Calculated properties

formula  symmetry  theory  result  expt.
W2N  P6_3/mmc  r²SCAN  mass per unit volume 17.44 g/cm3; mean NN distance 2.179 angstrom; unit-cell parameter a 2.851 angstrom; lattice constant c 10.32 angstrom; average W-site bond length (3 nearest neighbors) 2.179 angstrom  W2N (cubic, Fm-3m): density = 17.8 g/cm³ (298 K)
PbSi7C8  R3m  r²SCAN  mass per unit volume 4.629 g/cm3; mean NN distance 1.896 angstrom; unit-cell parameter a 3.153 angstrom; lattice constant c 62.49 angstrom; average Pb-site bond length (4 nearest neighbors) 2.163 angstrom  -
Cu4SnSb  P4/mmm  r²SCAN  mass per unit volume 8.581 g/cm3; mean NN distance 2.563 angstrom; unit-cell parameter a 3.524 angstrom; lattice constant c 7.709 angstrom; average Cu-site bond length (10 nearest neighbors) 2.757 angstrom  -
Ti5HfSb2  P-4m2  GGA-PBEsol  mass per unit volume 7.738 g/cm3; mean NN distance 2.672 angstrom; unit-cell parameter a 5.213 angstrom; lattice constant c 5.222 angstrom; average Hf-site bond length (14 nearest neighbors) 3.033 angstrom  -
Ti2Ru  P-3m1  r²SCAN  mass per unit volume 7.160 g/cm3; mean NN distance 2.683 angstrom; unit-cell parameter a 4.403 angstrom; lattice constant c 5.437 angstrom; average Ti-site bond length (14 nearest neighbors) 2.884 angstrom  -
Rb2BeO2  Ibam  r²SCAN  mass per unit volume 4.136 g/cm3; mean NN distance 2.106 angstrom; unit-cell parameter a 6.619 angstrom; cell length b 11.09 angstrom; lattice constant c 4.638 angstrom; average Be-site bond length (4 nearest neighbors) 1.695 angstrom  -
WMoAl2  Pm  r²SCAN  mass per unit volume 9.162 g/cm3; mean NN distance 2.644 angstrom; unit-cell parameter a 2.728 angstrom; cell length b 4.464 angstrom; lattice constant c 5.004 angstrom; angle between the a and c axes of the conventional cell 96.98 deg  -
Ru2Rh  C2/c  r²SCAN  mass per unit volume 12.46 g/cm3; mean NN distance 2.644 angstrom; unit-cell parameter a 8.109 angstrom; cell length b 4.685 angstrom; lattice constant c 5.069 angstrom; angle between the a and c axes of the conventional cell 122.4 deg  -